Calculated properties

r2SCAN+rVV10//rev-vdW-DF2 run on the reaction CH2CHCHCO* → CHCHCHCO* + H* on Ru(0001) (remark: the same calculation in rev-vdW-DF2 missed its lab check) finished: activation barrier from the adsorbed reactant = 0.36 eV, energy of the transition state relative to the gas-phase reactant = -3.39 eV
r2SCAN+rVV10//rev-vdW-DF2 run on H-transfer step from adsorbed NHN to the Mo(110) surface, NHN* → N2* + H* (remark: the same calculation in rev-vdW-DF2 missed its lab check) finished: activation barrier from the adsorbed reactant = 1.22 eV
r2SCAN+rVV10//rev-vdW-DF2 run on reaction Rh(chd)* → Rh(cyclo[CH2CHCHCHCHCH])* + H* on Rh(211), chd: 1,3-cyclohexadiene (remark: the same calculation in rev-vdW-DF2 missed its lab check; the slab's lower magnetic state isn't used) finished: activation barrier from the adsorbed reactant = 0.30 eV
r2SCAN+rVV10//rev-vdW-DF2 run on H-transfer step from adsorbed CH3C(O)CHCHCHCH to the Ir(111) surface, CH3C(O)CHCHCHCH* → CH3C(O)CHCCHCH* + H* (remark: the same calculation in rev-vdW-DF2 missed its lab check) finished: activation barrier from the adsorbed reactant = 0.37 eV